First-principles data

formula, case, theory, remark, result
amorphous Ga-Zn mixed oxide with a molar Ga-to-Zn ratio of 1:1, "O atom (neighbours Ga at 1.86 Å (which has 4 O), Ga at 1.88 Å (4 O), Zn at 2.12 Å (5 O); H at 2.27 Å; 2.27 Å from the defect) at interstitial H (charge 0; as H on metal; nearest metals Zn at 1.8 Å, Zn at 1.9 Å, Ga at 2.5 Å, Ga at 3.2 Å and Zn at 3.5 Å)", HSE06 on r²SCAN geometries, a learned potential made the glass; the structure isn't a minimum in HSE06; this form is never the stable one in HSE06, integrated s spin density within the atom's PAW sphere 0.004 electrons; p-orbital spin population in the atom's PAW sphere 0.080 electrons
reaction ZnBr2(g) + e⁻ → ZnBr⁺(g) + Br(g) + 2e⁻, -, ωB97M-V//ωB97X-D3(BJ), not checked against measurements, 0 K thermochemical limit for the reaction 12.42 eV